Computed values

PBEsol gives chlorine on the Co sublattice at the Σ11 (113)[1-10] symmetric tilt grain boundary in fluorite CoSi2 (1.07 solute atoms per nm²) (remark: not checked against measurements) a segregation energy from the same sort of site in bulk CoSi2 (negative if bound) (most stable site) of -0.82 eV.